O atom occupying a grain-boundary interstice in hcp Ru, asymmetric 64° boundary, (8 $\bar{9}$ 1 12)/(3 2 $\bar{5}$ $\bar{1}$8), site ranked 2 of 159 from the most stable by a learned potential, 0.8 solute atoms per nm²
functional: r2SCAN
nearest-neighbour O–Ru spacing (minimum): 1.95 Å
O solute Bader net charge: -0.96 e
Voronoi volume of the O solute: 12.1 Å3